Formula	Space group	Theory	per-atom electron population of the occupied Ga(4p) states	Centre of gravity of the occupied Ga 4p states with respect to the Fermi energy [eV]
Rh5PdGa6	Immm	r²SCAN	2.0	-4.86